trigonal AcFeIrO6 (space group #149) by r2SCAN+U -> splitting between the top valence band and the next same-spin band 0.00 eV
tetragonal Th2Ni4ZnSi3 (space group #115) by DFT-r2SCAN -> Bader volume averaged over Th sites 20.7 Å^3, Bader volume averaged over Ni sites 14.2 Å^3, Bader volume averaged over Zn sites 13.2 Å^3, Bader volume averaged over Si sites 15.5 Å^3
monoclinic K3AlSe3 (space group #14) by r2SCAN+rVV10 -> electron mass 13° off the a-axis 0.31 mₑ, electron effective mass perpendicular to that direction 0.29 mₑ
Hf2CoRh (space group P4/mmm) by DFT-r2SCAN -> PDOS(EF) of hafnium 5d orbitals per eV per atom of Hf 0.57, PDOS(EF) of cobalt 3d orbitals per eV per atom of Co 0.21, PDOS(EF) of rhodium 4d orbitals per eV per atom of Rh 0.60